DFT results

Compound, Space group, Case, Method, Remark, Result
"SiOₓ (amorphous, x = 1.75, cell formula Si40O70)", -, "reaction Si-Si + HBr → Si-Br + H-Si of one molecule with one Si-Si bond, scission of a representative 2.35 Å Si–Si bond, attacked end attached to 3 O and 1 Si, leaving end to 3 O and 1 Si at 106°, 109° and 117° relative to the scissile bond", r²SCAN+rVV10, the glass is a bond-switching model; other bonds change too, zero-point correction to the transition-state energy (relative to the free gas and the empty glass) 0.05 eV; zero-point correction to the reaction energy (from the free gas and the empty glass) 0.10 eV
Bi adatom at a close-packed Ta(110) step, -, -, transition-state theory on r²SCAN+rVV10 with PBEsol's prefactor, this method missed its lab check on barriers; the program warned about an electronic state; the slab's magnetism may be an artefact, rate per path of descending the step by a hop (25 °C) 0.00090 s⁻¹; rate per path of descending the step by a hop (100 °C) 1.0 s⁻¹; rate per path of descending the step by a hop (250 °C) 3100 s⁻¹; rate per path of descending the step by a hop (400 °C) 260000 s⁻¹
beta-Ga2O3, "C2/m, No. 12", "complex of O-site F and Ga-site Mg, charge 0, on the O site with 3 Ga at 1.84 to 1.94 Å and the Ga site with 6 O at 1.94 to 2.07 Å, atom: Mg with 5 O at 1.97 to 2.11 Å and 1 F at 2.11 Å, part of the defect", DFT-r2SCAN, -, Bader charge of Mg (ground state) 1.69 e
"initially bare α-quartz SiO2(0001), closed by siloxane bridges, after replacing 3.5 O per nm² by 2 Cl each", -, "reaction O(surface) + Cl2(g) → 2 Cl(surface) + 1/2 O2(g), 1.44 nm² cell", HSE06//r²SCAN+rVV10, "not checked against measurements; a rebuilt layer, which a real surface needn't reach", mean reaction energy (from zero up to this coverage) 0.37 eV
cation-codoped polar orthorhombic Hf0.5Zr0.5O2 containing Ba (6.25% of cation sites) and Nb (12.5% of cation sites), -, "fully relaxed, one Hf13Zr13Nb4Ba2O64 special quasirandom structure (SQS), single-domain, x_1 along the long axis and x_3 along P, with P referenced to fluorite", DFT-HSE06, not checked against measurements, elastic constant C44 83 GPa; elastic constant C55 58 GPa; elastic constant C66 96 GPa
Ru, P63/mmc, "randomly placed Rh atoms on Ru sites, 6.2 per 100 lattice sites, atoms at rest, averaged over directions", LDA + Kubo-Greenwood on PBEsol geometries, -, residual resistivity 2.6 μΩ cm; residual resistivity per defect concentration 0.42 μΩ cm per % of sites
a-In–Ga–Zn–O with cation ratio In:Ga:Zn = 1:4:1, -, "O atom (bonded to 3 Ga at 1.81 to 1.95 Å), quenched, defect-free, sample ID 7", r²SCAN with semicore states, such values missed their lab check; a learned potential made the glass, quadrupole coupling C_Q of ¹⁷O 6.05 MHz
monoclinic HfO2(010) between Mo(110) electrodes with 5.6 more O per nm², -, O atom (bonded to 2 Hf at 2.00 to 2.07 Å and 1 Mo at 2.20 Å; 2.8 Å from the defect's centre; 2.0 Å into the monoclinic HfO2(010) from the electrode's outer plane) at Si on Mo's site (0.4 Å into the electrode from the electrode's outer plane) in a stack, LAK ΔSCF on r²SCAN geometries, atoms' shifts narrowly missed their lab check; one small model of the interface; includes a wider rearrangement of the stack; the shift's zero is unsure by a few tenths of an eV, core-level O 1s binding-energy shift (relative to the mean line 3 to 5.5 Å from the metal in the monoclinic HfO2(010) without the defect) -1.06 eV
amorphous In-Zn oxide (In:Zn = 2:1), -, "O atom (of a hydroxyl; neighbours Zn at 1.98 Å (which has 5 O), Zn at 2.19 Å (5 O), In at 2.28 Å (4 O); H at 0.976 Å; 0.98 Å from the defect) at interstitial H (charge -1; as a hydroxyl; nearest metals Zn at 2.5 Å, Zn at 2.7 Å, In at 2.7 Å, In at 3.0 Å and In at 3.0 Å)", HSE06 on r²SCAN geometries, "such values missed their lab check; a learned potential made the glass; the structure isn't a minimum in HSE06; it may ionize in a larger cell; metals trap two of the electrons, and in HSE06 such forms are almost never as stable as charge +1; includes a lasting rearrangement of the glass", quadrupole coupling C_Q of ¹⁷O -5.81 MHz; field-gradient asymmetry η 0.25
transition state of the gas-phase ligand exchange MoCl5 + Al(N(CH3)2)3 → Mo(N(CH3)2)Cl4 + Al(N(CH3)2)2Cl, -, "doublet path, step 2 of 2", ωB97X-D3(BJ), -, Mo-Cl distance (bond that the reaction breaks) 3.26 Å; Mo-Cl Mayer bond order (bond that the reaction breaks) 0.20; Al-N distance (bond that the reaction breaks) 2.11 Å; Al-N Mayer bond order (bond that the reaction breaks) 0.40; Mo-N distance (bond that the reaction forms) 2.01 Å; Mo-N Mayer bond order (bond that the reaction forms) 0.83
(111)-oriented silicon with hydrogen surface termination outside the reaction site, -, "band of the symmetric Si-H stretch of SiH3 bonded to Si (2 modes per cell) at the reacting site after the step Si2H6(g) → SiH3* + SiH3* (at two neighbouring top atoms (bare Si and bare Si)), 1.2 nm² surface cell", rev-vdW-DF2, the product may have lower forms, harmonic wavenumber (intensity-weighted mean) 2127 cm-1
w-AlN, -, "complex of Al-site B and Al-site Si, charge -1, C1 symmetry, local vibrational mode: the 3rd highest of 4, mostly of atoms other than the defect's Si and B, in a phonon gap", PBEsol at r²SCAN's lattice, "its lab check passed, but had no case like this", harmonic wavenumber 588 cm-1
amorphous HfO2 (6.7 OH per nm²) after substitution of Cl for OH at 3.3 per nm², -, "recoil ejection of Hf from the surface, Hf pushed directly away from the surface along its normal, 5 Hf-O and 2 Hf-Cl bonds holding it, 3.39 Å beneath the uppermost atom, 1.19 nm² cell at 0 K", DFT-r2SCAN, a learned potential made the glass, mean length of its Hf-O bonds to the surface (before the kick) 2.10 Å; mean length of its Hf-Cl bonds to the surface (before the kick) 2.78 Å; Bader charge of the kicked Hf (before the kick) 2.58 e; mean Bader charge of the Cl bonded to it (before the kick) -0.70 e; mean Bader charge of the O bonded to it (before the kick) -1.32 e
GeSe2 in non-crystalline form, -, "one Ne atom, at one cell's bottleneck, in a ring of 11 Ge and 11 Se atoms, centred 2.49 Å from the nearest atom of the undisturbed glass, closest contact Ne to Se 2.75 Å", PBE0-D3(BJ) on r²SCAN+rVV10 geometries, "not checked against measurements; a learned potential made the glass; the top is approximate, as no saddle converged", "barrier to permeation (highest point of the easiest path through the glass, relative to the free gas) 0.30 eV; barrier to diffusion (highest point of the easiest path through the glass, relative to the lowest site) 0.38 eV"
BAs, F-43m, "under a constant hydrostatic tension of 2 GPa, in shear on (111) along [11-2], other stresses relaxed, stress and strain counted from the hydrostatic state", DFT-r2SCAN, -, distance between the B-As neighbours that the load stretches most (at 0% shear strain) 2.083 Å; distance between the B-As neighbours that the load stretches most (at 1.4% shear strain) 2.083 Å; distance between the B-As neighbours that the load stretches most (at 3.5% shear strain) 2.084 Å; distance between the B-As neighbours that the load stretches most (at 7% shear strain) 2.089 Å; distance between the B-As neighbours that the load stretches most (at 10.5% shear strain) 2.097 Å; distance between the B-As neighbours that the load stretches most (at 14% shear strain) 2.106 Å
aqueous reaction of water with the SiCN model cluster SiF3-NHCH3 that breaks the Si–N bond, -, associative reaction in pure water with 3 more waters included explicitly, r²SCAN-D4/SMD//B3LYP-D4, this method missed its lab check; the change with temperature is unreliable; ωB97M-V's Si-N barriers are far below those from measured etch rates, "log10 of the Eyring rate per bond in s⁻¹ (80 °C, in pure water) 6.1; log10 of the Eyring rate per bond in s⁻¹ (160 °C, in pure water) 7.5"